Formula & Space group & System & Method & Result \\
\hline
Cu$_{2}$HgGeSe$_{2}$Te$_{2}$ & Fmm2 & +1.6% (010) biaxial strain, out-of-plane dimension fixed & PET-OMAD-S (machine-learned potential) & strain energy E$_{s}$ 4.968 meV per atom; half-trace of the in-plane stress tensor (compression negative) 1.885 GPa \\
Cu$_{2}$HgZrSe$_{2}$Te$_{2}$ & Fmm2 & +1% equibiaxial strain in (100) & DFT (LDA) & strain energy E$_{s}$ 1.360 meV per atom; half-trace of the in-plane stress tensor (compression negative) 0.858 GPa \\
LiTlZrF$_{6}$ & P312 & +3% equibiaxial strain in (0001) & MACE-MPA-0 (machine-learned potential) & strain energy E$_{s}$ 4.732 meV per atom; half-trace of the in-plane stress tensor (compression negative) 1.302 GPa \\
Al4PAsSb2 & R3m & +1.2% shear strain between [1-100] and [11-20] & PET-MAD-S 1.6 (machine-learned potential) & strain energy E$_{s}$ 0.317 meV per atom; tangential stress 0.376 GPa \\